r2SCAN with broken-symmetry determinants predicts that the NV⁻ center with one side and one back Sn atom in 3C-SiC containing 5.82% ¹³C and 1% ²⁹Si under (+1.2, +0.6, 0)% strain has a zero-spin state above the triplet of 0.11 eV.
r2SCAN with broken-symmetry determinants gives VV⁰ in 3C-SiC with back Sn, 3.25% ¹³C and 0.5% ²⁹Si a zero-spin state above the triplet of 0.16 eV.